Simulation summary

HSE06 hybrid DFT predicts that NbBe₁₂ in I4/mmm (r2SCAN-relaxed structure) has a ρ₀λ product along a (constant mean free path approximation) of 21.1 ×10⁻¹⁶ Ω m², a c-axis ρ₀λ figure of merit in the constant-mean-free-path approximation of 11.3 ×10⁻¹⁶ Ω m² and a resistivity-mean free path product ρλ in the constant-λ approximation (from the orientationally averaged conductivity) of 16.4 ×10⁻¹⁶ Ω m². scalar-relativistic r2SCAN gives a single gas-phase pair of neutral Mo and Sn atoms (most stable electronic state found, E = 0 for the dissociated atoms) (remark: not checked against measurements) an interaction energy ΔE_int at 1.4 Å of 47.52 eV, an interaction energy ΔE_int at 1.5 Å of 31.70 eV, an interaction energy ΔE_int at 1.6 Å of 20.33 eV, an interaction energy ΔE_int at 1.8 Å of 7.586 eV, an interaction energy ΔE_int at 2 Å of 1.953 eV and an interaction energy ΔE_int at 2.2 Å of -0.373 eV.